First-principles data

Crystal	Case	Method	Remark	Net s spin on the atom (in its PAW sphere) [electrons]	Net p spin on the atom (in its PAW sphere) [electrons]
amorphous InGaZnO4 (cooled at 270 K/ps)	O atom (neighbours Ga at 1.88 Å (which has 4 O), Zn at 1.99 Å (4 O), Zn at 2.00 Å (4 O), In at 2.48 Å (5 O); 2.78 Å from the defect) at an O vacancy (charge +1; the missing O was bonded to 2 In and 2 Zn; nearest metals Zn at 1.8 Å, In at 2.0 Å, Zn at 2.1 Å, In at 2.4 Å and Ga at 3.4 Å)	LAK on r²SCAN geometries	a learned potential made the glass; it may ionize in a larger cell; this form is never the stable one in HSE06	0.009	0.035